A surface Ti atom (bonded to 8 Si, and to Cl and Mo of the adsorbate; level with the adsorbate-free surface's top heavy atom) beside intact adsorbed MoOCl4 on clean C54-TiSi₂(001) slab (coverage 0.64 per nm²) was studied in r2SCAN+rVV10 (remark: the thin slab distorts; the surface is metastable, as it has a lower form; partly dissociated, with a bond stretched by over 18%; at best metastable, as a reacted form is lower), where its minimum Ti–Si bond length equals 2.58 Å, its largest bond length d(Ti–Si) equals 2.85 Å, its titanium–chlorine bond distance to the adsorbate equals 2.35 Å and its titanium–molybdenum bond distance to the adsorbate equals 3.15 Å.